{"compound": "a-ZrSiO4", "system": "one triplet O2 molecule, at one cell's bottleneck, in a ring of 2 Zr, 3 Si and 5 O atoms, centred 1.89 Å from the nearest atom of the undisturbed glass, closest contact O to O 2.21 Å", "method": "rev-vdW-DF2 on r²SCAN+rVV10 geometries", "remark": "not checked against measurements; a learned potential made the glass; the search can miss sites where the gas takes an electron or reacts", "energy barrier for permeation from the gas phase to the highest saddle point on the most favourable path through the glass [eV]": 2.12, "migration barrier from the lowest-energy site to the highest saddle point on the most favorable path through the glass [eV]": 1.81}